Simulation summary

With rev-vdW-DF2//r²SCAN+rVV10, we obtain for the reaction Al* + 3 F* + 3 HCOOH(g) → Al vacancy + Al(HCOO)3(g) + 3 HF(g) at a top Al atom (originally bonded to 6 F) on α-AlF3(01-12) at its sixfold site (1.92 nm² cell) (remark: r2SCAN+rVV10 missed its lab check on which materials etch) an overall reaction energy per atom removed of 4.83 eV. With HSE06-D3(BJ)//r²SCAN+rVV10, we obtain for the reaction Hf* + 4 F* + PMe3(g) → Hf vacancy + HfF4(PMe3)(g) at a top Hf atom (originally bonded to 6 F) on glassy HfOF₂ (1.39 nm² cell) (remark: not checked against measurements; one site of one small amorphous model) an overall reaction energy per atom removed of 1.57 eV. Calculations on the reaction Ga* + 3 F* + 3 Zn(C2H5)2(g) → Ga vacancy + Ga(C2H5)3(g) + 3 ZnF(C2H5)(g) at a top Ga atom (originally bonded to 5 F) on GaF₃(01-12) at its fivefold site (2.01 nm² cell) with RPBE//r²SCAN+rVV10 (remark: r2SCAN+rVV10 missed its lab check on which materials etch) yield an overall reaction energy per atom removed of 1.60 eV. Calculations on the reaction Ni* + 2 HCl(g) + pyridine(g) → NiCl2(py)(g) + H2(g) (py = pyridine) at the added Ni atom (originally bonded to 3 Ni) on Ni(111) slab with an adatom (1.30 nm² cell) with r²SCAN+rVV10 (remark: not checked against measurements) yield an overall reaction energy per atom removed of -1.69 eV. With HSE06-D3(BJ)//r²SCAN+rVV10, we obtain for the reaction Sc* + 3 F* + HI(g) → Sc vacancy + ScF2I(g) + HF(g) at a top Sc atom (originally bonded to 6 F) on ScF₃(100) (6-fold coordinated site) (1.62 nm² cell) (remark: r2SCAN+rVV10 missed its lab check on which materials etch; includes a rearrangement of the surface; the vacancy's form may be peculiar to r2SCAN+rVV10) an overall reaction energy per atom removed of 5.16 eV. With RPBE//r²SCAN+rVV10, we obtain for the reaction Zr* + 4 F* + 3 SiBr4(g) → Zr vacancy + ZrFBr3(g) + 3 SiFBr3(g) at a top Zr atom (originally bonded to 6 F; already out on the surface, 6.4 Å from its lattice site) on fluorinated m-ZrO₂(-111) with 18.0 F/nm² (in a rebuilt form of the surface, 1.33 nm² cell) (remark: r2SCAN+rVV10 missed its lab check on which materials etch; the surface has many rebuilt forms, and lower ones may exist; the surface is metastable, as it has a lower form) an overall reaction energy per atom removed of 0.23 eV. Calculations on the etch reaction 1/2 Ga2O3(s) + 3 HCl(g) + CH3CN(g) → GaCl3(CH3CN)(g) + 1.5 H2O(g) of Ga₂O₃ bulk phase in C2/m with rev-vdW-DF2//r²SCAN+rVV10 (remark: only r2SCAN+rVV10 has a lab check's verdict) yield an overall reaction energy per atom removed of -1.02 eV. Calculations on the etch reaction NiF2(s) + PMe3(g) → NiF2(PMe3)(g) of NiF₂ bulk phase in P42/mnm with ωB97M-V//r²SCAN+rVV10 (remark: only r2SCAN+rVV10 has a lab check's verdict; a structure isn't fully relaxed; another spin state is close in energy) yield an overall reaction energy per atom removed of 2.26 eV. With ωB97M-V//r²SCAN+rVV10, we obtain for the reaction Ba* + 2 F* + 2 SiCl4(g) → Ba vacancy + BaCl2(g) + 2 SiFCl3(g) at a top Ba atom (originally bonded to 7 F) on BaF₂ (111) surface (1.48 nm² cell) (remark: r2SCAN+rVV10 missed its lab check on which materials etch) an overall reaction energy per atom removed of 4.60 eV. Calculations on the etch reaction PdCl2(s) + 2 N2H4(g) → PdCl2(N2H4)2(g) of PdCl₂ bulk phase in Pnnm with rev-vdW-DF2//r²SCAN+rVV10 (remark: only r2SCAN+rVV10 has a lab check's verdict) yield an overall reaction energy per atom removed of -1.24 eV. With rev-vdW-DF2//r²SCAN+rVV10, we obtain for the etch reaction CoO(s) + 2 HCl(g) + 2 NH3(g) → CoCl2(NH3)2(g) + H2O(g) of CoO bulk phase in Fm-3m (remark: only r2SCAN+rVV10 has a lab check's verdict; another spin state is close in energy) an overall reaction energy per atom removed of -1.59 eV. With rev-vdW-DF2//r²SCAN+rVV10, we obtain for the reaction Al* + 3 F* + 3 Hacnac(g) → Al vacancy + Al(acnac)3(g) + 3 HF(g) (acnac = 4-iminopent-2-en-2-olate) at a top Al atom (originally bonded to 3 F and 3 O) on fluorinated α-Al₂O₃(0001) with 10.2 F/nm² (in a rebuilt form of the surface, 1.37 nm² cell) (remark: r2SCAN+rVV10 missed its lab check on which materials etch; the surface has many rebuilt forms, and lower ones may exist) an overall reaction energy per atom removed of 3.89 eV. With ωB97M-V//r²SCAN+rVV10, we obtain for the reaction In* + 3 F* + 2 CF3COOH(g) → In vacancy + InF(CF3COO)2(g) + 2 HF(g) at a top In atom (originally bonded to 6 F) on InF3(01-12) (1.17 nm² cell) (remark: r2SCAN+rVV10 missed its lab check on which materials etch) an overall reaction energy per atom removed of 3.97 eV. With ωB97M-V//r²SCAN+rVV10, we obtain for the reaction La* + 3 F* + 3 CF3COOH(g) → La vacancy + La(CF3COO)3(g) + 3 HF(g) at a top La atom (originally bonded to 9 F) on LaF₃ (0001) surface (1.33 nm² cell) (remark: r2SCAN+rVV10 missed its lab check on which materials etch) an overall reaction energy per atom removed of 6.02 eV. With RPBE//r²SCAN+rVV10, we obtain for the etch reaction FeCl2(s) + 2 pyridine(g) → FeCl2(py)2(g) (py = pyridine) of bulk FeCl2 in C2/m (remark: only r2SCAN+rVV10 has a lab check's verdict) an overall reaction energy per atom removed of -0.97 eV. With RPBE//r²SCAN+rVV10, we obtain for the etch reaction CdF2(s) + 2 HNMe2(g) → Cd(NMe2)2(g) + 2 HF(g) of CdF₂ bulk phase in Fm-3m (remark: only r2SCAN+rVV10 has a lab check's verdict) an overall reaction energy per atom removed of 2.96 eV. Calculations on the reaction Sn* + 4 F* + 4 HBr(g) → Sn vacancy + SnBr4(g) + 4 HF(g) at a top Sn atom (originally bonded to 5 O and 1 F) on fluorinated rutile SnO₂ (110) facet with 9.3 × 10¹⁴ F atoms/cm² (1.29 nm² cell) with HSE06-D3(BJ)//r²SCAN+rVV10 (remark: r2SCAN+rVV10 missed its lab check on which materials etch; sensitive to the slab's thickness) yield an overall reaction energy per atom removed of 3.11 eV. With ωB97M-V//r²SCAN+rVV10, we obtain for the etch reaction HfF4(s) + 3 Hacnac(g) → HfF(acnac)3(g) + 3 HF(g) (acnac = 4-iminopent-2-en-2-olate) of bulk HfF4 in C2/c (remark: only r2SCAN+rVV10 has a lab check's verdict) an overall reaction energy per atom removed of 2.82 eV. With HSE06-D3(BJ)//r²SCAN+rVV10, we obtain for the reaction Zr* + 4 F* + 4 Ga(NMe2)3(g) → Zr vacancy + Zr(NMe2)4(g) + 4 GaF(NMe2)2(g) at a top Zr atom (originally bonded to 6 F) on amorphous ZrF4 (1.39 nm² cell) (remark: r2SCAN+rVV10 missed its lab check on which materials etch; one site of one small amorphous model) an overall reaction energy per atom removed of 4.63 eV. Calculations on the reaction Mn* + 2 Cl* + 2 H(Me2amd)(g) → Mn vacancy + Mn(Me2amd)2(g) + 2 HCl(g) (Me2amd = N,N'-dimethylacetamidinate) at a top Mn atom (originally bonded to 5 Cl) on MnCl₂ (10-14) surface (1.58 nm² cell) with RPBE//r²SCAN+rVV10 (remark: r2SCAN+rVV10 missed its lab check on which materials etch) yield an overall reaction energy per atom removed of 2.38 eV. Calculations on the etch reaction 1/2 La2O3(s) + 3 HCl(g) + TMEDA(g) → LaCl3(TMEDA)(g) + 1.5 H2O(g) (TMEDA = tetramethylethylenediamine) of La₂O₃ bulk phase in P-3m1 with HSE06-D3(BJ)//r²SCAN+rVV10 (remark: only r2SCAN+rVV10 has a lab check's verdict) yield an overall reaction energy per atom removed of -1.62 eV. With HSE06-D3(BJ)//r²SCAN+rVV10, we obtain for the etch reaction CaF2(s) + HNMe2(g) → CaF(NMe2)(g) + HF(g) of CaF₂ bulk phase in Fm-3m (remark: only r2SCAN+rVV10 has a lab check's verdict) an overall reaction energy per atom removed of 6.18 eV. With r²SCAN+rVV10, we obtain for the etch reaction CuCl2(s) + H(Me2amd)(g) → CuCl(Me2amd)(g) + HCl(g) (Me2amd = N,N'-dimethylacetamidinate) of CuCl₂ bulk phase in C2/m an overall reaction energy per atom removed of 1.94 eV. Calculations on the etch reaction SnF4(s) + CO(g) → SnF4(CO)(g) of SnF₄ bulk phase in I4/mmm with r²SCAN+rVV10 yield an overall reaction energy per atom removed of 1.78 eV.